Calculated properties

Calculations on a C atom (in C11H25HfN3; bonded to H, 2 C and Hf; one of 5 alike) of reacted HfCp(NMe2)3 (turned into C11H25HfN3 (with H2 from the slab, on O)) on α-quartz SiO2(0001) with a geminal silanol density of 9.7 nm⁻² (adsorption density 0.70 nm⁻²) with r2SCAN+rVV10 (remark: other products may be lower) yield a C-H bond distance of 1.08 Å, a min. C-C bond distance of 1.41 Å, a longest C–C bond of 1.42 Å, a C-Hf bond distance of 2.50 Å and a vertical position with respect to the top non-H surface atom prior to adsorption of 4.0 Å.